Within r2SCAN, an O atom (bonded to 2 In, 1 Ga and 1 Zn; 3.96 Å from the defect) at interstitial H (charge +1; as a hydroxyl; nearest metals Zn at 2.3 Å, Ga at 2.4 Å, Zn at 2.4 Å, In at 2.6 Å and Zn at 2.7 Å) in amorphous InGaZnO4 (cooled at 3 K/ps) (remark: such values missed their lab check; a learned potential made the glass; the sign means little, as η is near 1) is found to have a ¹⁷O C_Q of -3.38 MHz and a quadrupolar asymmetry parameter η_Q of 0.95.